{"formula": "Ti3WGa2", "sg": "P4/mmm", "xc": "r2SCAN meta-GGA", "Bader partial charge averaged over Ti sites [e]": 1.13, "Bader partial charge averaged over W sites [e]": -1.27, "Bader partial charge averaged over Ga sites [e]": -1.06}
{"formula": "orthorhombic HoAsSe", "sg": "Pnma", "xc": "r2SCAN meta-GGA", "wavelength of the dip in reflectivity [nm]": 420, "reflectance at the dip [%]": 30}
{"formula": "monoclinic Pb13O10Br6", "sg": "C2/c", "xc": "r²SCAN shifted to the HSE06 gap", "lowest photon energy with direct absorption coefficient α_dir ≥ 1 μm⁻¹ [eV]": 3.07, "theoretical E_onset − Eg [eV]": 0.12, "lowest photon energy with direct absorption coefficient α_dir ≥ 10 μm⁻¹ [eV]": 4.05, "optical absorption coefficient for vertical transitions at a wavelength of 589 nm [per μm]": 0.00, "ideal PCE at 0.5 μm absorber thickness (direct transitions only) [%]": 3.7}
{"formula": "Ti3Co2Ni", "sg": "P4/mmm", "xc": "r2SCAN meta-GGA", "plasma frequency ωp [eV]": 3.80, "root-mean-square Fermi velocity [×10⁵ m/s]": 2.78, "product of resistivity and mean free path [×10⁻¹⁶ Ω m²]": 10.3, "minimum plasma frequency [eV]": 1.87, "maximum Drude plasma frequency [eV]": 4.46, "ρ × λ (best axis) [×10⁻¹⁶ Ω m²]": 7.56}